Computed values

Calculations on a neutral missing indium atom (VIn) in In3Sn [Pm-3m] (32-atom cell) with r2SCAN yield an average outward displacement of the defect's nearest neighbors of -0.101 Å and a maximum host-atom displacement of 0.157 Å.
Calculations on a neutral missing boron atom (VB) in Ti4BN2 [Cmcm] (42-atom cell) with r2SCAN yield an average outward displacement of the defect's nearest neighbors of -0.011 Å and a maximum host-atom displacement of 0.132 Å.